Task: estimate the r2SCAN+U result for Cu2MgMn3O8 (P4332).
Answer: energy of formation -1.80 eV per atom